Simulation summary

Calculations on TiSi₂O₆ (001) [P1̄, no. 2] with r2SCAN yield a valence band maximum below the vacuum level of 8.5 eV.

Calculations on Hf₂Al [P6₃/mmc, no. 194] with r2SCAN yield an average volume per atom of 20 Å³/atom.

With HSEsol, we obtain for Mg₄Cd₄Zn₇GeSe₁₆ [P1, no. 1] a calculated Eg^SOC of 2.00 eV, a density ρ of 4.92 g/cm³ and a ΔE vs. competing phases of 63 meV atom⁻¹.

With r2SCAN, we obtain for Zr₁₂Ni₁₃Si₁₁ [Pm, no. 6] a density ρ of 6.75 g/cm³, a ΔE vs. competing phases of 18 meV atom⁻¹, an atomisation energy per atom of 5.88 eV atom⁻¹ and a Fermi-level density of states of 0.44 per eV per atom.

Calculations on K3TaNb2O9 [Cmm2] with r2SCAN yield a density ρ of 5.40 g/cm³, a ΔE vs. competing phases of 3 meV atom⁻¹ and an atomisation energy per atom of 6.09 eV atom⁻¹.

With RPBE, we obtain for the (112) surface of Co5Pt2 [C2/m] (remark: on (112), next to Co) an activation barrier Ea for O₂(ads) dissociation calculated with the RPBE functional of 0.51 eV and a RPBE energy of the O₂ dissociation transition state relative to the gas-phase molecule and clean surface of -0.66 eV.

With r2SCAN, we obtain for the (331) surface of LaPt4Au [F-43m] a surface formation energy of 1.5 J m⁻².

With r2SCAN+rVV10, we obtain for Al₇Cr₃Te₁₄ [P3̄, no. 147] (remark: the magnetic order is undecided) a magnetic moment of 0.4 μ_B/atom.